Crystal & Symmetry & Case & Functional & Remark & Result \\
\hline
cubic Cu (copper) & Fm-3m, #225 & free-standing 1.45 nm thick (111) film, d = 7 ML, current parallel to [10-1], T = 300 K & PBEsol on rescaled r2SCAN geometries & not checked against measurements & ballistic conductance per unit width 22.8 G₀/nm; Sharvin conductance per unit area 1.23 ×10¹⁵ S/m²; Sharvin conductance per unit area relative to the bulk value 1.04; fraction of bulk conductivity at the same constant scattering time 0.967 \\
amorphous In-Ga-Zn oxide (In:Ga:Zn = 4:2:3) & - & O atom (bonded to 2 In and 1 Ga; 2.79 Å from the defect) at an O vacancy holding two H (charge +2; as one H on metal and a hydroxyl; the missing O was bonded to 4 In; nearest metals In at 2.1 Å, In at 2.3 Å, In at 2.6 Å, In at 2.6 Å and In at 3.3 Å) & HSE06 on r2SCAN geometries & such values missed their lab check; a learned potential made the glass & ¹⁷O quadrupolar coupling constant C_Q 5.37 MHz \\
ScCl$_3$(PH$_3$)⁻(g) → ScCl$_2$(PH$_3$)(g) + Cl⁻(g) & - & - & ωB97M-V//ωB97X-D3(BJ) & not checked against measurements; unsure, as CCSD(T) disagrees & dissociation energy D_0 2.73 eV \\
gas-phase reaction Sn(OtBu)4 + H2O → Sn(OH)(OtBu)3 + tBuOH & - & - & transition-state theory on ωB97M(2)//PBE0-D3(BJ) & not checked against measurements; the barrier from the reactants' complex may be much higher & log10 of the rate per molecule in s⁻¹ at a co-reactant partial pressure of 100 Pa and 200 °C 0.4; log10 of the rate per molecule in s⁻¹ at a co-reactant partial pressure of 100 Pa and 300 °C 0.7; log10 of the rate per molecule in s⁻¹ at a co-reactant partial pressure of 100 Pa and 400 °C 1.0 \\
polar Pca2₁ phase of ZrO$_2$ with 6.25 cat.% Y and compensating vacancies on 1.56% of O sites & - & no applied stress, random alloy modelled by one Zr$_{30}$Y$_2$O$_{63}$ SQS, single-domain, axis convention: 1 the longest axis, 3 parallel to P on the fluorite-referenced branch & DFT (LDA) & not checked against measurements & C$_{44}$ 80 GPa; C$_{55}$ 80 GPa; C$_{66}$ 114 GPa \\
Mg atom inserted into amorphous Al$_2$O$_3$ & - & for q = 0, averaged over cells with only the lowest-energy site of each counted & DFT (r2SCAN) & this method missed its lab check; a learned potential made the glass; charge or spin leaves the guest in some cells & shortest Mg–X distance (X = any atom) 1.93 Å \\
α-cristobalite SiO2(101) with 4.9 single silanols per nm² & - & reaction O-Hf(C5H5)(NMe2)2* + H → O-Hf(C5H5)(NMe2)* + HNMe2 (ligand's removal by a hydrogen atom; following O-H* + HfCp(NMe2)3 → O-Hf(C5H5)(NMe2)2* + HNMe2; the grafted Hf is bonded to one O of the surface), 1.63 nm² cell & r2SCAN+rVV10 & other bonds change too & change in the reaction energy on including ZPE, for separated reactants going to separated products 0.27 eV \\
H atom transfer from adsorbed SiHCl to the Si-terminated Mo$_5$Si$_3$(110) surface, leaving SiCl* & - & - & r2SCAN+rVV10//rev-vdW-DF2 & not checked against measurements & reaction energy with each species adsorbed separately -0.28 eV \\
H-terminated Si(110) (apart from the reaction site) & - & band of the Si-H stretch of SiH2 bonded to Ge and Si (2 modes per cell) at the reacting site after the step Si2H6(g) → Si2H5* + H* (at two bonded surface atoms (bare Ge and bare Ge)), lateral cell size 1.3 nm² & rev-vdW-DF2 & the product may have lower forms & intensity-weighted mean harmonic frequency 2100 cm^-1 \\
Si- and Sn-codoped o-HfO$_2$ (Pca2₁), Si at 3.12% and Sn at 3.12% of the cation sublattice & - & no applied stress, random alloy modelled by one Hf$_{30}$SiSnO$_{64}$ SQS, single-domain, axis convention: 1 the longest axis, 3 parallel to P on the fluorite-referenced branch & DFT (LDA) & not checked against measurements & C$_{44}$ 91 GPa; C$_{55}$ 85 GPa; C$_{66}$ 128 GPa \\
a Si vacancy near the interface of Si4O5N2 on Si(001) & - & 5.0 Å into the Si from interface 2, at a site bonded to 4 Si & hybrid DFT (HSE06) & one site in one model; one charge is only metastable; this method missed its lab check & vertical (Franck–Condon) transition level from charge state +2 to +1, above E$_V$ of Si 0.04 eV; structural relaxation energy after vertical charging, q = +2 to q = +1 0.17 eV; vertical (Franck–Condon) transition level from charge state +1 to +2, above E$_V$ of Si -0.28 eV; structural relaxation energy after vertical charging, q = +1 to q = +2 0.15 eV; mass-weighted displacement ΔQ between charge states +2 and +1 2.0 amu^½ Å \\
In-Ga-Zn oxide (amorphous, 3:1:1 metal atomic ratio) & - & In atom (bonded to 5 O; 3.37 Å from the defect) at an O vacancy holding one H (charge -1; as H on metal; the missing O was bonded to 2 In and 1 Zn; nearest metals Ga at 1.1 Å, Zn at 1.8 Å, Zn at 2.0 Å, In at 3.3 Å and Zn at 3.4 Å) & HSE06 on r2SCAN geometries & such values missed their lab check, which had only other elements; a learned potential made the glass; it may ionize in a larger cell; metals trap two of the electrons, and in HSE06 such forms are almost never as stable as charge +1 & ¹¹⁵In NQCC (C_Q) 235 MHz \\